Simulation summary

Al5Ga3Sr2 (C222, orthorhombic), Ni-on-Al substitution (site 2 of 4), substituted fraction x = 1/15 by HSE06 => electronic density of states near the Fermi level (within about 0.4 eV) 0.205 states/eV per atom
Pt2Cu5Ge (Pbam) by r²SCAN => electronic density of states near the Fermi level (within about 0.4 eV) 0.327 states/eV per atom
Au5InSb2 (P2_1/m, monoclinic), Cd-on-In substitution, substituted fraction x = 1/4 by PBEsol => electronic density of states near the Fermi level (within about 0.4 eV) 0.357 states/eV per atom
In3Cu2 (P-3m1, trigonal), neutral In-site vacancy (6-fold site), supercell size: 30 atoms by r²SCAN => electronic density of states near the Fermi level (within about 0.4 eV) 0.336 states/eV per atom
Pd2CaGeSi (I4mm, tetragonal), Ga-on-Si substitution, substituted fraction x = 1/5 by PBEsol => electronic density of states near the Fermi level (within about 0.4 eV) 0.516 states/eV per atom
Ga3Au4Sb3 (P3m1, trigonal), Ag-on-Au substitution (site 3 of 4), substituted fraction x = 1/12 by HISS => electronic density of states near the Fermi level (within about 0.4 eV) 0.290 states/eV per atom
Mo6CoAg (Pm-3) by PBEsol => electronic density of states near the Fermi level (within about 0.4 eV) 1.032 states/eV per atom, spin polarization around the Fermi energy -11.43 %, highest spin magnetic moment among all atomic sites 0.847 μB
SnMnFe2N (P4/mmm, tetragonal) by WC => electronic density of states near the Fermi level (within about 0.4 eV) 0.948 states/eV per atom, spin polarization around the Fermi energy -8.85 %, highest spin magnetic moment among all atomic sites 2.056 μB